Computed values

Formula, Space group, Functional, Remark, Energy difference ΔE with respect to the C2/m arrangement having 39% dissimilar-atom pairs [meV atom⁻¹]
Sn3S4Se2, Cm, HSE06+D3(BJ), doubtful: it includes the strain energy of another functional's geometry, 0.756